Calculated properties

| Crystal | Space group | Method | Cell volume per atom [Å^3/atom] |
|---|---|---|---|
| thallium zinc bromide (TlZnBr3) | P1, no. 1 | r²SCAN+rVV10 | 30.9 |
| SrAg2TiF8 | P2/m | r²SCAN | 14.9 |
| MnFeGe | Pnma | r²SCAN | 13.3 |
| Ti-Ta-Ru compound TiTa14Ru | Cmmm, no. 65 | r²SCAN | 17.6 |
| cobalt manganese oxide (Co3Mn5O16) | Cm, no. 8 | r²SCAN+U | 9.8 |
| Hf2Ir3Zn2 | C2/m | r²SCAN | 16.3 |
| Li2CrAsO7C | P21/m, no. 11 | r²SCAN+U | 11.4 |
| Cr-Fe-Pd compound CrFe3Pd6 | P21/m, no. 11 | r²SCAN | 14.3 |